Simulation summary

formula & system & method & remark & result \\
\hline
amorphous indium gallium zinc oxide with an atomic ratio of In:Ga:Zn = 5:1:6 & O atom (bonded to 2 In and 2 Zn; 3.59 Å from the defect) at interstitial H (charge +1; as a hydroxyl; nearest metals Zn at 2.4 Å, Zn at 2.6 Å, In at 2.7 Å, In at 2.9 Å and Zn at 3.0 Å) & HSE06 on r2SCAN geometries & such values missed their lab check; a learned potential made the glass & oxygen-17 quadrupolar coupling C_Q -1.96 MHz \\
amorphous indium gallium zinc oxide with an atomic ratio of In:Ga:Zn = 1:4:1 & O atom (bonded to 1 In and 2 Ga; 3.18 Å from the defect) at an O vacancy (charge 0; the missing O was bonded to 3 Ga; nearest metals Ga at 1.6 Å, Ga at 1.7 Å, Ga at 2.4 Å, Ga at 2.8 Å and Ga at 3.2 Å) & LAK on r2SCAN geometries & such values missed their lab check; a learned potential made the glass & oxygen-17 quadrupolar coupling C_Q 5.20 MHz \\
amorphous In-Ga oxide (In:Ga = 3:1) & O atom (bonded to 4 In; 3.19 Å from the defect) at an O vacancy holding one H (charge -1; as H on metal; the missing O was bonded to 1 In and 2 Ga; nearest metals Ga at 1.8 Å, In at 2.0 Å, Ga at 2.7 Å, Ga at 3.0 Å and Ga at 3.5 Å) & HSE06 on r2SCAN geometries & such values missed their lab check; a learned potential made the glass; it may ionize in a larger cell; metals trap two of the electrons, and in HSE06 such forms are almost never as stable as charge +1 & oxygen-17 quadrupolar coupling C_Q -3.38 MHz \\
a-InGaZnO4 at a low density of 4.75 g/cm³ & O atom (bonded to 1 In, 1 Ga and 1 Zn; to 2 In, 1 Ga and 1 Zn without the defect; 2.36 Å from the defect) at an O vacancy (charge +2; the missing O was bonded to 2 In and 1 Zn; nearest metals In at 2.2 Å, Zn at 2.3 Å, In at 2.4 Å, Ga at 3.2 Å and In at 3.5 Å) & r2SCAN & such values missed their lab check; a learned potential made the glass; includes a lasting rearrangement of the glass & oxygen-17 quadrupolar coupling C_Q 4.96 MHz; asymmetry parameter η of the electric field gradient tensor 0.52 \\